Simulation summary

According to HSE06+rVV10 on r2SCAN+rVV10 geometries, one Cd atom on free-standing monolayer 1H-WS2 with two neighbouring empty S columns (where it lands, in a periodic sheet of 77 atoms) has an absolute HOMO level on the vacuum scale, atom side of -5.48 eV and a lowest unoccupied eigenvalue aligned to the electrostatic vacuum potential on the atom's side of -4.43 eV.